First-principles data

Crystal  Space group  System  Functional  Remark  Result
Al2Se3  Pna21  +0.8% uniaxial strain along [100]  r²SCAN  -  hole mass (harmonic mean over directions) 0.395 m_e; energy relative to the unstrained cell 0.374 meV/atom; uniaxial stress, positive in tension 0.732 GPa
C₄F₆  R-3m, rhombohedral  3 GPa  rVV10  doubtful  hole mass (harmonic mean over directions) 5.486 m_e
BrN₃  Cmc2₁, orthorhombic  4 GPa  rev-vdW-DF2  -  hole mass (harmonic mean over directions) 3.669 m_e
C₄H₁₂F₄O₂Se₂Sn₂  P-1, triclinic  1.5 GPa  rVV10  -  hole mass (harmonic mean over directions) 2.139 m_e